Calculated properties

With DFT (PBEsol), we obtain for ScZrGa₂ (space group Pmmm) an E_f of -0.6 eV per atom.
Calculations on ordered Ge₀.₇₅Sn₀.₂₅Se₀.₅Te₀.₅ (space group Pmmm) with r2SCAN meta-GGA yield an E_f of -0.1 eV per atom.
Calculations on Mn₃Zn₉B₅ (space group P-62m) with DFT (PBE) yield an E_f of 0.3 eV per atom.
Calculations on TiNbAl₄ (space group Amm2) with DFT (PBE) yield an E_f of -0.3 eV per atom.
Calculations on CoNiGeSi (space group Pmn2₁) with TPSS (remark: doubtful: it includes the strain energy of another functional's geometry) yield an E_f of -0.4 eV per atom.
Calculations on ZnSnSSe (space group P3m1) with DFT (PBE) (remark: doubtful: it relaxed to a cell whose proportions differ from the given one's by over 8%) yield an E_f of -0.5 eV per atom.
With DFT (PBE), we obtain for ordered Mg₀.₅Cd₀.₂₅Zn₀.₂₅O (space group P3m1) (ordered, space group P3m1, 20% unlike pairs) an E_f of -1.9 eV per atom.
With WC, we obtain for VNb2TaO8 (space group Pm) (remark: doubtful: it includes the strain energy of another functional's geometry) an E_f of -2.7 eV per atom.
Calculations on KScZr2O6 (space group P4/mmm) with MACE-MPA-0 (machine-learned potential) yield an E_f of -2.9 eV per atom.
With PBE+D3(BJ), we obtain for VMoS₃Se (space group P3m1) an E_f of -0.9 eV per atom.
With DFT-LDA, we obtain for SbPS₄ (space group P3m1) (remark: doubtful: it includes the strain energy of another functional's geometry) an E_f of -0.2 eV per atom.
Calculations on ordered Mg₀.₅Zn₁.₅PbS₃ (space group P4/mmm) with DFT (PBE) yield an E_f of -0.5 eV per atom.
Calculations on MgPbO₂ (space group P4mm) with DFT (PBE) (remark: doubtful: it includes the strain energy of another functional's geometry) yield an E_f of -1.6 eV per atom.
With DFT (PBEsol), we obtain for ZrTaSi2 (space group P4/mmm) an E_f of -0.4 eV per atom.
Calculations on ordered W₀.₅Mo₀.₅Ge₀.₂₅Si₁.₇₅ (space group Pm) with MACE-MPA-0 (machine-learned potential) yield an E_f of -0.4 eV per atom.
With WC, we obtain for ordered Zr₀.₂₅Hf₀.₇₅O₂ (space group C222) (remark: doubtful: it includes the strain energy of another functional's geometry) an E_f of -3.6 eV per atom.
With WC, we obtain for CuCdGaO3 (space group P3m1) (remark: doubtful: it includes the strain energy of another functional's geometry) an E_f of -1.0 eV per atom.
Calculations on ZrV₃Si₄ (space group Pm) with PET-OMat-S (machine-learned potential) yield an E_f of -0.5 eV per atom.
With DFT (PBE), we obtain for LiTlSnP₂ (space group P-4m2) an E_f of -0.1 eV per atom.
With SevenNet-l3i5 (machine-learned potential), we obtain for IrNi2Si6 (space group I4/mmm) an E_f of -0.4 eV per atom.
With SevenNet-l3i5 (machine-learned potential), we obtain for ordered Hf₀.₇₅Ti₀.₂₅O₂ (space group I-42m) an E_f of -3.4 eV per atom.
With optB88-vdW, we obtain for ordered Hf₀.₅Zr₀.₅N (space group C2/m) (remark: doubtful: it includes the strain energy of another functional's geometry) an E_f of -2.2 eV per atom.
Calculations on AlTaO₄ (space group P-4m2) with DFT (PBE) (remark: doubtful: it includes the strain energy of another functional's geometry) yield an E_f of -2.7 eV per atom.
Calculations on ordered Ge₀.₅Si₀.₅O₂ (space group I-4) with r2SCAN meta-GGA yield an E_f of -2.4 eV per atom.
Calculations on MgGe2O5 (space group P-1) with DFT-LDA (remark: doubtful: it includes the strain energy of another functional's geometry) yield an E_f of -2.3 eV per atom.
With SCAN, we obtain for ordered Zr₀.₅Ti₀.₅N (space group P-6m2) (P-6m2 starting geometry) (remark: doubtful: it includes the strain energy of another functional's geometry) an E_f of -1.8 eV per atom.
With DFT (PBEsol), we obtain for InYTeSe (space group Ima2) an E_f of -0.9 eV per atom.
With DFT (PBE), we obtain for Co4SiGe3 (space group R3) an E_f of -0.3 eV per atom.
With MACE-MPA-0 (machine-learned potential), we obtain for ordered Si₀.₅Sn₀.₂₅Ge₀.₂₅O₂ (space group Cmm2) an E_f of -2.2 eV per atom.
With BLYP, we obtain for ThP₂ (space group P4/nmm) an E_f of -1.0 eV per atom.
Calculations on LaLuNb₂O₈ (space group C2) with MACE-MPA-0+D3(BJ) (machine-learned potential) yield an E_f of -3.3 eV per atom.
Calculations on As₄NI (space group P3m1) with DFT-LDA yield an E_f of 0.2 eV per atom.